Calculated properties

Within optB88-vdW, V2NP (space group No. 194) is found to have an electronic density of states near the Fermi level (within about 0.2 eV) of 0.714 states/eV per atom. VS2 (space group No. 160) ([1-100] axis strained uniaxially by -3.6%) was studied in DFT-PBEsol, where its electronic density of states near the Fermi level (within about 0.2 eV) equals 0.780 states/eV per atom, its mean Fermi speed equals 2.086 10⁵ m/s, its spin polarisation in the vicinity of the Fermi level equals -15.35 % and its maximum atom-resolved spin moment equals 0.386 μ_B.